Simulation summary

With r2SCAN, we obtain for Ta8W3Re5S2 in P4mm a volume per atom of 16.6 Å³/atom.